Simulation summary

Calculations on hexagonal URe₂ (+1% uniaxial strain along [0001]) with r²SCAN yield a density of states within about 0.4 eV of the Fermi level of 1.647 states/eV per atom, an energy relative to the unstrained cell of 0.834 meV/atom and a uniaxial stress, positive in tension of 1.662 GPa.
Calculations on orthorhombic RuCu₃Al₈ (space group No. 21) (+2.4% biaxial strain in the (010) plane) with r²SCAN (remark: doubtful) yield an energy relative to the unstrained cell of 7.248 meV/atom.
With GGA-PBEsol, we obtain for tetragonal ZnHg₄Se₂Te₃ (space group No. 119) an elastic constant C44 of 21.57 GPa, a Poisson's ratio (Hill average) of 0.353, a longitudinal speed of sound in a polycrystal of 2.988 km/s, a transverse speed of sound in a polycrystal of 1.423 km/s and an elastic Debye temperature of 151.8 K.
With PBEsol+U, we obtain for trigonal RbCrSe₂O₈ (space group No. 147) (spins 120° spiral) a magnetic moment of 0.00 μB/atom.
With GGA-PBEsol, we obtain for orthorhombic Rh₂₁CoPt₂ (space group No. 71) a formation energy of 0.01 eV/atom.
Calculations on orthorhombic MnCr₆Al₆ (space group No. 71) (on the lattice of MnCr6Ga6) with LDA (VWN) (remark: doubtful) yield a spin polarisation near the Fermi level of 7.32 %.
Calculations on trigonal SrLaZn₂Si₂ (space group No. 164) with LAK yield a computed band gap of 0.00 eV.
With GGA-PBEsol, we obtain for orthorhombic In₅GaSb₆ (space group No. 21) (+1% biaxial strain in the (010) plane) an energy relative to the unstrained cell of 1.077 meV/atom and a mean in-plane stress, positive in tension of 0.550 GPa.
Calculations on tetragonal Pt₄Au₃Sn (space group No. 139) (on the lattice of Pt4Cu3Sn) with SG4 yield a computed band gap of 0.00 eV.
With DFT-LDA, we obtain for SnWSe4 (space group C2/m) a computed band gap of 0.00 eV.
With MN15-L, we obtain for cubic Sc₃CrN (space group No. 221) (remark: not the ground state) a density of states within about 0.2 eV of the Fermi level of 0.238 states/eV per atom, a spin polarisation near the Fermi level of 61.37 % and a largest spin moment on one atom of 4.152 μB.
Calculations on CaF2 (space group Fm-3m) (-1.5% biaxial strain in the (110) plane) with HSE yield a computed band gap of 9.40 eV. When unstrained CaF2 (Fm-3m) is measured, the band gap is 12.0 eV (298 K).